A sheet of Hf2N2IBr was studied in PBE+D3(BJ) (remark: doubtful), where its electron affinity equals 4.30 eV.
An isolated sheet of MoSeTe (two layers, parallel, Te over Se) was studied in HSE06@PBE (remark: doubtful), where its electron affinity equals 4.36 eV.
An isolated sheet of PbBr2 (lead bromide) (two layers, parallel, Br over Pb) was studied in rev-vdW-DF2, where its electron affinity equals 4.46 eV.
An isolated sheet of InS (indium sulfide) (two layers, parallel, S over S) was studied in r²SCAN+rVV10, where its electron affinity equals 4.50 eV.
Within rVV10, an isolated sheet of ILuPTl (two layers, parallel, Tl over I) (remark: doubtful) is found to have an electron affinity of 3.95 eV.
Within PBE+D3(BJ), a sheet of InGaS2 (two layers, parallel, S over a hollow) (remark: doubtful) is found to have an electron affinity of 4.22 eV.
An isolated sheet of ZrS2 (zirconium sulfide) (two layers, parallel, S over S) was studied in DFT-LDA, where its electron affinity equals 5.64 eV.
An isolated sheet of PtSe2 (platinum selenide) (two layers, turned 180°, Se over a deeper Se) was studied in DFT-LDA (remark: doubtful), where its electron affinity equals 4.63 eV.
Within PBE+D3(BJ), a sheet of PtSSe (two layers, parallel, S over S) (remark: doubtful) is found to have an electron affinity of 4.28 eV.
An isolated sheet of Bi2Te3 (bismuth telluride) (two layers, parallel, Te over Bi) was studied in r²SCAN+D3(BJ), where its electron affinity equals 4.23 eV.
An isolated sheet of InTe (indium telluride) (two layers, turned 180°, Te over Te) was studied in HSE03, where its electron affinity equals 3.78 eV.
An isolated sheet of SnS2 (tin sulfide) (two layers, parallel, S over Sn) was studied in PBE+D3(BJ), where its electron affinity equals 5.38 eV.